Simulation summary

[r2SCAN molecular dynamics] rearranged form of bare monoclinic HfO2(001), recoil ejection of O from the surface, kick along the outward normal to the O atom, which has 2 O-Hf bonds to the surface and is outermost, 1.06 nm² cell at 0 K, one trajectory after a recoil of 10.43 eV: kinetic energy of the O along the normal (at 68.89 fs) = 0.69 eV
[r2SCAN molecular dynamics] amorphous SiO2 with a free OH surface concentration of 1.4 × 10¹⁴ cm⁻², recoil ejection of O from the surface, PKA: O with 2 O–Si bonds to the surface, depth from topmost atom: 0.64 Å, E_PKA = 11.25 eV, direction: outward normal, cell: 1.45 nm², temperature: 0 K, one trajectory (remark: a learned potential made the glass): kinetic energy of the O along the normal (at 4.75 fs) = 9.32 eV, kinetic energy of the O along the normal (at 10.37 fs) = 5.53 eV, kinetic energy of the O along the normal (at 18.17 fs) = 2.36 eV, kinetic energy of the O along the normal (at 27.17 fs) = 1.51 eV, kinetic energy of the O along the normal (at 40.67 fs) = 0.92 eV, kinetic energy of the O along the normal (at 57.17 fs) = 0.66 eV